Calculated properties

1. Si [No. 227], PKA on the Si sublattice, T = 0 K, 144 atoms, CN = 4 (Si), initial velocity along [-0.04 -0.73 1], 35° off the PKA→bonded neighbor vector, impact parameter b = 0.6 Å to Si 3.8 Å ahead: r²SCAN molecular dynamics largest single-atom E_kin excluding the struck atom, following a recoil of 6.91 eV 2.7 eV, largest single-atom E_kin excluding the struck atom, following a recoil of 8.29 eV 2.5 eV, largest single-atom E_kin excluding the struck atom, following a recoil of 9.95 eV 2.6 eV, largest single-atom E_kin excluding the struck atom, following a recoil of 11.9 eV 3.0 eV, largest single-atom E_kin excluding the struck atom, following a recoil of 14.3 eV 3.5 eV, largest single-atom E_kin excluding the struck atom, following a recoil of 17.2 eV 3.9 eV
2. Si₃N₄, PKA on the N sublattice, β-Si₃N₄ structure, PKA off the threefold axes with 3 Si neighbors, 182-atom supercell, 0 K, recoil direction ~3° from [0001] and 34° from the direction to a bonded neighbor, impact parameter 0.1 Å with the N atom 2.9 Å ahead: r²SCAN molecular dynamics largest single-atom E_kin excluding the struck atom, following a recoil of 11.9 eV 2.4 eV, largest single-atom E_kin excluding the struck atom, following a recoil of 14.3 eV 2.8 eV, largest single-atom E_kin excluding the struck atom, following a recoil of 17.2 eV 3.3 eV, largest single-atom E_kin excluding the struck atom, following a recoil of 18.8 eV 3.6 eV, largest single-atom E_kin excluding the struck atom, following a recoil of 20.6 eV 3.9 eV, largest single-atom E_kin excluding the struck atom, following a recoil of 24.8 eV 4.4 eV
3. AlN [No. 186], PKA on the Al sublattice, wurtzite, coordinated by 4 N, 192-atom supercell at 0 K, recoil away from a neighbor about 3° off their bond axis, 67° from the direction to a bonded neighbor, 72° from the c axis, impact parameter 1.3 Å with the Al atom 4.2 Å ahead: r²SCAN molecular dynamics largest single-atom E_kin excluding the struck atom, following a recoil of 29.7 eV 3.4 eV